r²SCAN+U run on orthorhombic PbCoSe2O6 [Pna2_1] finished: average Pb Bader charge = 1.49 e, average Co Bader charge = 1.47 e, average Se Bader charge = 2.03 e, average O Bader charge = -1.17 e
r2SCAN run on tetragonal Al2Cu9Ge [P4/mmm] finished: optical dielectric constant (real part, 633 nm) = -13, ε2 at 633 nm = 7.4
r2SCAN run on Nb2CP MAX phase finished: imaginary dielectric function ε2 (interband only) at 3 eV = 15, imaginary dielectric function ε2 (interband only) at 5 eV = 11
r2SCAN run on orthorhombic Rh2RuZr5 [Pbam] finished: volume per atom = 18.7 Å^3/atom